DFT results

compound & space group & theory & result \\
\hline
cubic TaPtAl intermetallic & F$\bar{4}$3m & r²SCAN & wavenumber of the lowest-lying optical phonon at the Brillouin zone centre (negative if imaginary) 181.9 1/cm; mean phonon thermal conductivity κ$_{ph}$ at a temperature of 300 K 56.94 W/(m·K); mean phonon thermal conductivity κ$_{ph}$ at 300 K, excluding phonon-isotope scattering 57.71 W/(m·K) \\
orthorhombic barium disulfide (BaS$_{2}$) & Immm & SevenNet-l3i5 (machine-learned potential) & ΔH$_{f}$ -1.44 eV/atom \\
hexagonal tin germanide SnGe & P6$_{3}$mc & r2SCAN+SOC & V/N 28.7 Å³/atom \\
orthorhombic CsBeBr$_{2}$Cl & Cmc2$_{1}$ & r²SCAN & ε$_{∞}$ (isotropic average) 2.672; orientationally averaged refractive index in the long-wavelength limit 1.635 \\